Calculated properties

Formula  Symmetry  System  Theory  Remark  Result
ErMoC2  Pnma  -  r2SCAN  -  bulk modulus B 213 GPa
Zn3BeTe4  P-43m  -  HSE06+D3  -  calculated electronic band gap 2.8 eV
MnFeCo2  P4/mmm  (100) surface  RPBE  -  adsorption energy of atomic hydrogen at the GGA-RPBE level -0.64 eV; adsorption energy of atomic nitrogen at the GGA-RPBE level -0.90 eV; difference in energy of adsorption (H minus N) at the GGA-RPBE level 0.26 eV
Cd5Se4S  R3m  (11-20)-oriented surface  r2SCAN  -  surface energy 0.4 J/m^2
Mg15Hf48CrN16  Fmm2  -  r2SCAN  -  shear elastic modulus 79 GPa; elastic modulus (E) 195 GPa
Sr2GaTaO6  I4/m  -  HSE06  -  calculated smallest valence-to-conduction band separation at the same k-point 5.69 eV; calculated energy gap including spin-orbit interaction 5.59 eV
La4Mg3O9  Cc  (10-1)-oriented surface  r2SCAN  perhaps lowered by a distortion  surface energy 1.0 J/m^2
AgTaWO6  R3  -  r2SCAN+rVV10  -  bulk modulus B 144 GPa
Th3Pb  Pm-3m  -  r2SCAN  -  ρ_calc 12.16 g/cc; cohesive energy (E_coh) 5.39 eV/atom; total density of states (TDOS) at EF 1.25 per eV per atom
Zn2BeTe3  Cc  (010)-oriented surface, against: water  band alignment in G0W0 (on r2SCAN's bands)  -  G₀W₀ ionisation potential (IP) 6.24 eV; G0W0 electron affinity 3.04 eV; E_CBM − E(H⁺/H₂) at pH 7 (G0W0, vacuum energy scale) 0.98 eV; G0W0 driving force for oxygen evolution at pH 7 0.99 eV; lower of the G0W0 driving forces for HER and OER on the most stable facet at pH 7 0.98 eV
double perovskite LiLa2RuO6  -  (11-3)-oriented surface  r2SCAN  -  surface energy 1.2 J/m^2
CdZn4Se4S  Imm2  -  r2SCAN  -  ΔEf -0.8 eV/atom